First-principles data

Crystal  Symmetry  System  Method  Remark  Result
trigonal magnesium mercury zinc telluride Mg3HgZn2Te6  P3m1, trigonal  silver dopant on a mercury site (Ag_Hg), on 1 of 4 sublattice sites  PBEsol  doubtful: the moment doesn't fit the electron count, so bands are partly filled on this k-mesh  net spin moment of the cell 0.555 μB; largest spin moment on one atom 0.076 μB
TlTaF6  R-3m  neutral Ta interstitial, 24-atom cell  PBEsol  -  net spin moment of the cell 1 μB; largest spin moment on one atom 0.309 μB
monoclinic scandium(III) oxide  -  Na atom occupying a Sc lattice site (site 3 of 3), 1/12 substitution  vdW-DF-cx  -  net spin moment of the cell 1.995 μB; largest spin moment on one atom 0.505 μB
monoclinic CaB2N4H16  C2/m, monoclinic  neutral nitrogen interstitial (N_i), simulation box of 69 atoms  SCAN+rVV10  -  net spin moment of the cell 1 μB; largest spin moment on one atom 0.261 μB
cubic tin sulfide SnS2  Fd-3m, cubic  copper dopant on a tin site (Cu_Sn), 6.25% Cu-doped  rVV10+U  -  net spin moment of the cell 0.996 μB; largest spin moment on one atom 0.260 μB
hexagonal francium scandium selenide FrScSe2  P6_3/mmc, hexagonal  phosphorus dopant on a selenium site (P_Se), on 1 of 16 sublattice sites  r2SCAN  -  net spin moment of the cell 1 μB; largest spin moment on one atom 0.453 μB
rhombohedral LaSAt  R-3m, rhombohedral  neutral astatine vacancy defect (Vac_At), simulation box of 24 atoms  TASK  -  net spin moment of the cell 0.999 μB; largest spin moment on one atom 0.097 μB
rhombohedral magnesium iron tantalum oxide Mg2FeTaO6  R3, rhombohedral  manganese dopant on an iron site (Mn_Fe), on 1 of 4 sublattice sites  PBEsol  not the ground state; doubtful: the moment doesn't fit the electron count, so bands are partly filled on this k-mesh  net spin moment of the cell 18.83 μB; largest spin moment on one atom 3.799 μB
orthorhombic Ba4NiSbO8  Cmmm, orthorhombic  neutral oxygen vacancy defect (Vac_O) (next to 1 Sb), simulation box of 28 atoms  LDA+U  doubtful: the moment doesn't fit the electron count, so bands are partly filled on this k-mesh  net spin moment of the cell 2.679 μB; largest spin moment on one atom 1.425 μB
PbPoMnO6  P312  neutral O interstitial, 27-atom cell  PBEsol  doubtful: it relaxed to a cell whose proportions differ from the given one's by over 8%  net spin moment of the cell 3.147 μB; largest spin moment on one atom 1.349 μB
monoclinic MnBiSe2I  C2/m, monoclinic  lead dopant on a bismuth site (Pb_Bi), on 1 of 6 sublattice sites  PBEsol  not the ground state  net spin moment of the cell 29 μB; largest spin moment on one atom 4.297 μB
wurtzite MgTe  P63mc  Ru substituting for Mg, 1 in 18  r2SCAN  -  net spin moment of the cell 2 μB; largest spin moment on one atom 1.435 μB
Li5NBr2  Immm  neutral N-on-Br antisite, 40-atom cell  r²SCAN+D3(BJ)-ATM  -  net spin moment of the cell 2 μB; largest spin moment on one atom 0.721 μB
Cs4CdZnPb2  C2/m  Ag substituting for Cd, 1 in 4  PBEsol  doubtful: the moment doesn't fit the electron count, so bands are partly filled on this k-mesh  net spin moment of the cell 0.750 μB; largest spin moment on one atom 0.061 μB
trigonal WMoSe3Te  P-3m1, trigonal  antimony dopant on a tellurium site (Sb_Te), on 1 of 8 sublattice sites  rVV10  doubtful  net spin moment of the cell 0.486 μB; largest spin moment on one atom 0.057 μB
MnS2  Pm  neutral S vacancy (site 2 of 4), 24-atom cell  HSE06  doubtful: a label or description may not fit the structure that was computed  net spin moment of the cell 0.065 μB; largest spin moment on one atom 3.575 μB
monoclinic Ga7P3As2Sb2  Cm, monoclinic  neutral gallium vacancy defect (Vac_Ga) (next to 4 Sb), simulation box of 42 atoms  r2SCAN  doubtful  net spin moment of the cell 0.111 μB; largest spin moment on one atom 0.030 μB
vacancy-ordered double perovskite Cs2PtI6  -  neutral platinum interstitial (Pt_i), simulation box of 36 atoms  r2SCAN  doubtful: the moment doesn't fit the electron count, so bands are partly filled on this k-mesh  net spin moment of the cell 1.001 μB; largest spin moment on one atom 0.184 μB
trigonal cesium rhodium selenide CsRhSe2  P-3m1, trigonal  neutral cesium vacancy defect (Vac_Cs), simulation box of 36 atoms  LDA  doubtful  net spin moment of the cell 0.000 μB; largest spin moment on one atom 0.000 μB
monoclinic Na2HOBr  P2_1/m, monoclinic  neutral bromine vacancy defect (Vac_Br), simulation box of 30 atoms  r²SCAN+D4  -  net spin moment of the cell 0.965 μB; largest spin moment on one atom 0.018 μB
antiferrodistortive SrTiO3  -  nitrogen dopant on an oxygen site (N_O) (6-fold site), on 1 of 24 sublattice sites  vdW-DF-cx  -  net spin moment of the cell 1 μB; largest spin moment on one atom 0.479 μB
monoclinic MgCu2P2O8  C2, monoclinic  neutral copper vacancy defect (Vac_Cu) (site 1 of 2), simulation box of 52 atoms  r²SCAN+D3(BJ)  -  net spin moment of the cell 7 μB; largest spin moment on one atom 0.841 μB
NaZr2VF11  C2/m  Cl substituting for F (site 4 of 5), 1 in 22  LDA  -  net spin moment of the cell 6 μB; largest spin moment on one atom 2.623 μB
monoclinic KEuSiS4  P2_1/m, monoclinic  antimony dopant on a silicon site (Sb_Si), on 1 of 4 sublattice sites  HSE06  -  net spin moment of the cell 25 μB; largest spin moment on one atom 6.398 μB
cubic K2FeO6I  Fm-3m, cubic  neutral iron vacancy defect (Vac_Fe), simulation box of 40 atoms  LDA  not the ground state; doubtful: the moment doesn't fit the electron count, so bands are partly filled on this k-mesh  net spin moment of the cell 17.89 μB; largest spin moment on one atom 3.951 μB
ilmenite-type NiTiO3  -  scandium dopant on a titanium site (Sc_Ti), on 1 of 8 sublattice sites  r²SCAN+rVV10  not the ground state  net spin moment of the cell 15 μB; largest spin moment on one atom 1.639 μB
monoclinic scandium indium gallium nitride ScIn6GaN8  C2/m, monoclinic  neutral nitrogen interstitial (N_i), simulation box of 32 atoms  BEEF-vdW  -  net spin moment of the cell 1 μB; largest spin moment on one atom 0.255 μB
trigonal BeAcGeH  P3m1, trigonal  neutral hydrogen vacancy defect (Vac_H), simulation box of 36 atoms  TASK  -  net spin moment of the cell 1.008 μB; largest spin moment on one atom 0.083 μB
rhombohedral MnCo4Ga3 intermetallic  R-3m, rhombohedral  neutral manganese vacancy defect (Vac_Mn), simulation box of 32 atoms  r2SCAN  doubtful  net spin moment of the cell 22.55 μB
BaMnO3  R3m  neutral Mn vacancy (site 3 of 3), 30-atom cell  r2SCAN  -  net spin moment of the cell 5 μB; largest spin moment on one atom 2.558 μB
In3Al2N5  I-4m2  neutral Al vacancy, 50-atom cell  PBEsol  -  net spin moment of the cell 3 μB; largest spin moment on one atom 0.444 μB
tetragonal In2PBi  I-42d, tetragonal  tin dopant on a bismuth site (Sn_Bi), on 1 of 8 sublattice sites  sX-LDA  doubtful  net spin moment of the cell 1 μB